Crystal; Symmetry; Case; Method; Result
Nb2MoSi6; Immm; -; PET-OMat-S (machine-learned potential); lowest Γ-point phonon frequency excluding acoustic modes (imaginary reported as negative) 181.2 1/cm
copper indium diselenide (CuInSe2); R3m, No. 160; under uniaxial strain of +2% in the [11-20] direction; DFT (PBEsol); "D(E) averaged from about 0.2 eV below to about 0.2 eV above EF 0.127 states/eV per atom; strain energy per atom 1.653 meV per atom; σ (uniaxial, tension positive) 1.131 GPa"